Computed values

Task: estimate the ωB97M-V//ωB97X-D3(BJ) result for gaseous NbCl5(C2H4) (name: pentachloro(ethylene)niobium).
Answer: change in the cation's energy on relaxing from the neutral's geometry (the cation is rearranged) -1.35 eV and change in the anion's energy on relaxing from the neutral's geometry -0.45 eV

Q: What does ωB97M-V//ωB97X-D3(BJ) give for gaseous Ru(PF3)5 (name: pentakis(trifluorophosphine)ruthenium)?
A: The change in the cation's energy on relaxing from the neutral's geometry is -1.38 eV.